Computed values

1. pair of neutral Y and Nb atoms in vacuum, lowest electronic state found, relative to the separated-atom limit: scalar-relativistic CCSD(T) (remark: not checked against measurements) pair interaction energy at an interatomic distance of 0.3 Å 9832.5 eV, pair interaction energy at an interatomic distance of 0.45 Å 3348.6 eV, pair interaction energy at an interatomic distance of 0.5 Å 2387.7 eV, pair interaction energy at an interatomic distance of 0.6 Å 1314.3 eV, pair interaction energy at an interatomic distance of 0.7 Å 789.4 eV, pair interaction energy at an interatomic distance of 0.8 Å 494.6 eV
2. low-density amorphous InGaZnO4 (4.75 g/cm³), O atom (bonded to 2 In and 1 Ga; 3.35 Å from the defect) at interstitial H (charge +1; as a hydroxyl; nearest metals Ga at 2.3 Å, Ga at 2.6 Å, In at 2.7 Å, Ga at 2.9 Å and Ga at 3.1 Å): LAK on r2SCAN geometries (remark: such values missed their lab check; a learned potential made the glass; includes a lasting rearrangement of the glass) ¹⁷O quadrupolar coupling constant C_Q 5.65 MHz